When one extra Mo atom in amorphous SiC:H containing 42% H (for q = +2, averaged over cells with only the lowest-energy site of each counted) is calculated with DFT-r2SCAN (remark: this method missed its lab check; the glass is a bond-switching model), the distance from Mo to its nearest atom is 1.74 Å.

When interstitial Mo at the Lomer edge dislocation in Si in Fd-3m (Burgers vector 1/2⟨110⟩, line along ⟨110⟩, glide plane (001), core structure: 5/7 ring, one defect per 15.4 Å of line) is calculated with DFT-r2SCAN (remark: the crystal between the cell's cores is strongly sheared), the distance from Mo to its nearest atom (at the core, charge 0) is 2.37 Å, the Löwdin charge of Mo (at the core, charge 0) is 0.24 e, the distance of its best site from the core's centre (charge 0) is 4.7 Å and the excess Voronoi volume of its best site in the clean core (charge 0) is 1.6 %.